First-principles data

Formula & Space group & Method & R2SCAN gap with the coupling [eV] \\
\hline
ThZr$_{2}$F$_{12}$ (thorium zirconium fluoride) & No. 12 & r2SCAN with spin–orbit coupling & 6.47 \\